Computed values

Sb15Se70Si15 glass by r2SCAN+rVV10 (remark: a learned potential made the glass; this method failed its lab check; its conductivities tend to be low) => Allen-Feldman thermal conductivity at 300 K 0.131 W/(m K), thermal diffusivity at 300 K 0.106 mm²/s
amorphous La2Hf2O7, Y on La's site by HSE (remark: this method missed its lab check; a learned potential made the glass; only 2 of 6 sites gave a value) => standard deviation over sites of the vertical level above valence band (charge -1 to 0) 0.16 eV
HfZrOxNy glass (Hf:Zr = 91:9, O:N = 93:7) by r2SCAN+rVV10 (remark: a learned potential made the glass) => mean Born charge (Hf) 5.00 e, mean Born charge (N) -3.12 e, mean Born charge (O) -2.55 e, mean Born charge (Zr) 5.03 e
Si0.5B0.45Li0.05O1.7 glass by r2SCAN+rVV10 (remark: a learned potential made the glass; the cells have voids) => electronic dielectric constant 2.21, static dielectric constant 3.99
Hf0.42Ti0.31Al0.15Zr0.12O1.925 glass by r2SCAN+rVV10 (remark: a learned potential made the glass) => density 6.50 g/cm³
Sn0.79Al0.21O1.895 glass by r²SCAN (remark: a learned potential made the glass) => static dielectric constant 13.110
O0.4545Hf0.1818Si0.1818N0.1818 glass, As incorporated on the Si site, mean over sites by HSE (remark: this method failed its lab check in oxides; a learned potential made the glass) => effective correlation energy U (charge 0) -1.86 eV
Ge25Se38Te37 glass by r2SCAN+rVV10 (remark: a learned potential made the glass) => density 4.795 g/cm³, Young's modulus 16.446 GPa, mean coordination 2.527, mean bond length 2.518 Å, formation energy -0.077 eV/atom